Calculated properties

| compound | space group | case | functional | remark | result |
|---|---|---|---|---|---|
| FePt3Ni3 | R3m, #160 | (11-20) surface, 5.3 Å thick film | PET-OMat-S (machine-learned potential) | - | surface energy γ 2.2 J/m^2 |
| M'-type GdTaO4 | - | ruthenium on the tantalum site (Ru_{Ta}), 1 of 4 replaced | GGA-PBEsol | - | net magnetic moment of the simulation cell (spin only) 31 Bohr magnetons; largest atomic spin magnetic moment 6.885 Bohr magnetons |
| Sc2CoGa | P4/mmm, #123 | aluminum on the cobalt site (Al_{Co}), 1 of 8 replaced | PBEsol+DMFT | - | highest long-lived on-site d-electron moment in the paramagnetic (PM) phase 0.582 Bohr magnetons; largest equal-time local magnetic moment of any d shell 1.532 Bohr magnetons |
| BaLa5Sb6 | C2/m | Zr substituting for La (site 3 of 3), 1 in 15 | r2SCAN+SOC | doubtful: it includes the strain energy of another functional's geometry | energy of substitution 1.4 eV |
| ordered Ga0.8Al0.2P0.2Sb0.8 | R3m, #160 | (11-20) surface, 4.2 Å thick film | r²SCAN | - | EA 3.7 eV |
| ordered Hf0.75Ti0.25Al2 | R3m, #160 | niobium on the titanium site (Nb_{Ti}), 1 of 4 replaced | r²SCAN | - | energy of substitution 0.1 eV |
| CaMg2Cu4 | I4/mmm | (100) surface, 6.6 Å film | PET-OMat-S (machine-learned potential) | - | surface energy γ 1.1 J/m^2 |
| SrZr2Pt2 | I4/mmm, #139 | neutral platinum self-interstitial (Pt_{i}), 25-atom supercell | r2SCAN+D3(BJ)+SOC | - | density of states within about 0.4 eV of the Fermi energy 0.532 states/eV per atom |
| HfTi4N5 | Immm | - | GGA-PBEsol | - | ΔH_f -1.9 eV/atom |
| Hf2Sn2PtSe10 | - | arsenic on the selenium site (As_{Se}) (site 3 of 10) in a sheet, 5% As doping | r2SCAN+D3(BJ) | - | largest atomic spin magnetic moment 0.214 Bohr magnetons |
| SrMnGe | P4/nmm, #129 | (100) surface, 9.9 Å thick film | HSE12 | doubtful | work function 2.9 eV |
| Sr2Pt3Zn6 | P-62m | (10-10) surface, 13.3 Å film | GGA-PBEsol | - | density of states within about 0.2 eV of the Fermi energy 0.417 states/eV per atom |